Within PBEsol on rescaled r2SCAN geometries, brittle cleavage along a (101̄0) sheet of In solutes occupying Ga lattice sites in Ga1 N1 [#186] (wurtzite, 1.51 In atoms/nm² (1 per 4 primitive surface cells), charge-neutral supercell, cleaved across an interlayer spacing of 1.84 Å, both faces terminated by Ga and N) (remark: not checked against measurements) is found to have a change in rigid work of separation per In atom relative to the pure crystal of -0.47 eV, a maximum traction under rigid separation (estimated at the r2SCAN peak-traction opening) of 35.3 GPa and a peak traction change Δσ_max/σ_max,0 relative to the pure crystal (estimated at the r²SCAN peak opening) of -2.1 %.